Simulation summary

crystal  system  theory  remark  bond dissociation energy at 0 K [eV]
gas-phase dissociation AlEt2 → AlEt + C2H5  -  CCSD(T)//ωB97X-D3(BJ)  not checked against measurements  1.63
splitting of a free ZrH$_3$(SH) molecule into neutral ZrH$_2$(SH) and H fragments  -  r2SCAN-D4//ωB97X-D3(BJ)  not checked against measurements  2.95
splitting of a free TaHCl$_3$ molecule into neutral TaCl$_3$ and H fragments  -  PBE0-D3(BJ)//ωB97X-D3(BJ)  not checked against measurements; a ground state's spin is unsure  2.80
unimolecular gas-phase decomposition of Al(CF3)Cl2 to AlCl2 + CF3  -  PBE0-D3(BJ)//ωB97X-D3(BJ)  not checked against measurements  3.03
gas-phase dissociation Sb(NMe2)3 → Sb(NMe2)2 + NMe2  -  B2GP-PLYP-D3(BJ)//ωB97X-D3(BJ)  not checked against measurements  2.36
gas-phase fragmentation of Hf(NCO) into atomic hafnium and NCO  -  r2SCAN-D4//ωB97X-D3(BJ)  not checked against measurements; an atom's spin-orbit lowering may be too small  5.22
splitting of a free IrF$_5$ molecule into neutral IrF$_4$ and F fragments  -  r2SCAN-D4//ωB97X-D3(BJ)  not checked against measurements; includes a large, rough spin-orbit shift  2.18
the gas-phase dissociation ZnMe(hfac) → ZnMe + hfac  hfac: hexafluoroacetylacetonato  r2SCAN-D4//ωB97X-D3(BJ)  not checked against measurements  4.40
gas-phase dissociation GaMe2(NSi2H6) → GaMe2 + NSi2H6  -  B2GP-PLYP-D3(BJ)//ωB97X-D3(BJ)  not checked against measurements  4.43
gas-phase dissociation Al(NEt2) → Al + NEt2  -  r2SCAN-D4//ωB97X-D3(BJ)  not checked against measurements  3.48
splitting of a free CFCl$_2$I molecule into neutral CCl$_2$I and F fragments  -  ωB97M-V//ωB97X-D3(BJ)  not checked against measurements  4.45
splitting of a free MnOCl$_2$ molecule into neutral MnCl$_2$ and O fragments  -  PBE0-D3(BJ)//ωB97X-D3(BJ)  not checked against measurements  2.29